We ran HSE06+D3(BJ) on an Al atom occupying a Ga lattice site in InGaSe3 in C2/m (1 in 6) and found that its calculated max. energy gap near EF is 1.451 eV and its calculated HOMO-LUMO gap is 1.451 eV.